Calculations on Sb_Zr in monoclinic ZrO₂ (P2₁/c, monoclinic) (charge 0, spin 1/2, about C1 symmetry, nucleus: O with 1 Sb at 2.01 Å and 2 Zr at 2.07 to 2.17 Å, 2.01 Å from the atom with the most spin) with r2SCAN on HSE06 geometries (remark: this charge is never the stable one; in a test radical the isotropic part was over 25% off the all-electron value) yield an isotropic ¹⁷O hyperfine coupling a of -46.6 MHz and an axial ¹⁷O hyperfine coupling b (A∥ = a + 2b) of -12.1 MHz.
With ωB97M-V//ωB97X-D3(BJ), we obtain for the gas-phase dissociation SnOI2⁺ → SnI2 + O⁺ (remark: not checked against measurements) a dissociation energy at 0 K of 7.26 eV.
With PBE0-D3(BJ)/SMD//B3LYP-D4, we obtain for Zn–O cleavage by H₃PO₄(aq) in Zn(OH)(H₂O)₂–OGa(OH)₂(H₂O) (In, Ga, Zn or Sn oxide model cluster, e.g. for IGZO or ITO) (3 additional explicit H₂O, etchant at 1 mol L⁻¹, path starting with binding of the new group at the metal center) (remark: this method missed its lab check; includes the metal's uptake of water; the metal may hold too few waters; forms with a further bridge, which can be much lower, were left out) a Gibbs energy of the reactant complex relative to the separated reactants (25 °C) of -47.4 kJ/mol, a Gibbs energy of the first transition state relative to the separated reactants (Zn-O forms, 25 °C) of -35.5 kJ/mol, a Gibbs energy of the intermediate relative to the separated reactants (with the bond whole and a new group other than water on the metal, 25 °C) of -61.7 kJ/mol, a Gibbs energy of the second transition state relative to the separated reactants (Zn-O breaks, 25 °C) of -53.0 kJ/mol and a Gibbs energy of the product complex relative to the separated reactants (25 °C) of -58.1 kJ/mol.
With r2SCAN ΔSCF, we obtain for the Va_Ga–Si_Ga complex in β-Ga₂O₃ (charge -2, on the Ga site with 4 O at 1.84 to 1.87 Å, atom: O with 3 Ga at 1.89 to 1.94 Å, 2.0 Å from the defect) (remark: such values missed their lab check) a core-level O 1s binding-energy shift (relative to the same site in the perfect crystal) of -1.95 eV, a core-level O 1s binding-energy shift (relative to the mean over O's sites in the perfect crystal) of -1.85 eV, an initial-state part of the O 1s shift (relative to the same site in the perfect crystal) of -2.04 eV and a final-state (screening) part of the O 1s shift (relative to the same site in the perfect crystal) of 0.09 eV.